Simulation summary

Zn2SnSiAs2P2 (space group P1) by MACE-MPA-0 (machine-learned potential) => atomic volume 23 Å³/atom
FrRbAg2Te2 (space group P-3m1) by HISS => atomic volume 37 Å³/atom
CoNi3S4 (space group P-43m) by BEEF-vdW => atomic volume 17 Å³/atom
WRh (space group P4/mmm) by r2SCAN => atomic volume 15 Å³/atom